Task: estimate the PBE0 result for Mg2SiS4 in P-3m1 (+2% uniaxial strain along [11-20], other dimensions held).
Answer: calculated band-gap energy 4.01 eV

Task: estimate the PBEsol+DMFT result for tetragonal Cu$_{3}$Ti$_{2}$ in P4/nmm (under +2.25% shear between [100] and [001]).
Answer: largest long-lived d-shell local moment in the paramagnetic state 0.360 μB, maximum short-time (τ = 0) d-shell moment 1.695 μB and quasi-particle mass in units of the bare band mass 1.384

Task: estimate the DFT-r2SCAN result for CsNaMgPb in Ama2 (+1.5% uniaxial strain along [001]).
Answer: V/N 42.2 A^3/atom

Q: What does DFT-r2SCAN give for orthorhombic Ga$_{7}$Y$_{3}$ in Cmmm?
A: The ΔE$_{f}$ is -0.57 eV per atom.

Task: estimate the HISS result for C6H10Cl4N4Pt in P-1 (at 1 GPa) (remark: doubtful).
Answer: hole effective mass m$_{h}$* harmonically averaged over directions 3.762 m0

Q: What does DFT-PBEsol give for Fr8HfZrTe8 in Amm2?
A: The V/N is 51.2 A^3/atom.

Q: What does DFT-PBEsol give for CsNO2 in P3121?
A: The calculated direct gap E$_{g}$,dir is 2.424 eV.

Q: What does MACE-MPA-0 (machine-learned potential) give for rhombohedral ordered K$_{0.5}$Li$_{1.5}$S in R$\bar{3}$m?
A: The B$_{0}$ is 27 GPa.